At the r2SCAN level, an O atom (bonded to 1 In, 1 Ga and 1 Zn; 3.19 Å from the defect) at an O vacancy holding one H (charge +1; as H on metal; the missing O was bonded to 1 Ga and 3 Zn; nearest metals Ga at 1.7 Å, Zn at 2.0 Å, Zn at 2.3 Å, Zn at 2.6 Å and Ga at 3.8 Å) in reduced-density amorphous InGaZnO$_{4}$ (ρ = 4.75 g cm⁻³) (remark: not checked against measurements; a learned potential made the glass; without the cell's charged background, about 0.2 eV higher per unit of positive charge; with the core hole its sign may differ) shows an initial-state O 1s binding-energy shift (relative to its element's mean in the defect-free film) of 0.36 eV and an initial-state O 1s binding-energy shift (relative to the same atom without the defect) of 0.22 eV.

According to r2SCAN, an O atom (bonded to 2 In, 1 Ga and 1 Zn; 3.50 Å from the defect) at interstitial H (charge -1; as a hydroxyl; nearest metals Zn at 2.3 Å, Ga at 2.4 Å, Zn at 2.7 Å, In at 2.8 Å and Ga at 2.8 Å) in amorphous multicomponent oxide with In, Ga and Zn cations in a mole ratio of 3:1:2 (remark: not checked against measurements; a learned potential made the glass; it may ionize in a larger cell; metals trap two of the electrons, and in HSE06 such forms are almost never as stable as charge +1; includes a lasting rearrangement of the glass; without the cell's charged background, about 0.2 eV higher per unit of positive charge; with the core hole its sign may differ) has an initial-state O 1s binding-energy shift (relative to its element's mean in the defect-free film) of -0.01 eV and an initial-state O 1s binding-energy shift (relative to the same atom without the defect) of 0.02 eV.